Simulation summary

free-standing (001) slab of polar orthorhombic (Pca21) HfO2 with 6 cation layers, polar axis c, 1×2 cell, with 2 × (OH⁻ added on the positive face and H⁺ added on the negative face), doped with 1 Y for Hf and 1 interstitial H per 52 Å² cell, dopants in the middle layers by r2SCAN+rVV10 (remark: not checked against measurements; includes a lasting rearrangement of the host; sensitive to the arrangement of H; its sign can depend on which middle layer the dopants took) -> E_vac offset change vs. undoped film (P+ face minus P− face) -0.22 eV
free-standing (001) slab of polar orthorhombic (Pca21) Hf0.5Zr0.5O2 with 6 cation layers, polar axis c, Hf and Zr in alternate planes, 1×2 cell, with 2 × (OH⁻ added on the positive face and H⁺ added on the negative face), doped with 2 N for O and 1 O vacancy per 53 Å² cell, dopants in the outermost cation layer at the polarization's positive face by LDA on r2SCAN+rVV10 geometries (remark: not checked against measurements; includes a lasting rearrangement of the host; sensitive to the arrangement of H) -> E_vac offset change vs. undoped film (P+ face minus P− face) 0.30 eV